First-principles data

* P* on Al/Ir-terminated IrAl(110): r2SCAN+rVV10//rev-vdW-DF2 (remark: the same calculation in rev-vdW-DF2 missed its lab check) E_form using PH3 gas and H2 gas as references -1.45 eV
* Ir(111) with a terrace O density of 1.0 per nm², etch step *IrO2 + *O → IrO3(g) (the Ir is an adatom, and takes O from the terrace), 1.02 nm² surface cell: rev-vdW-DF2//r2SCAN+rVV10 (remark: not checked against measurements; a higher saddle may lie on the way) E_act 1.01 eV, energy barrier of the back reaction from the adsorbed products 0.10 eV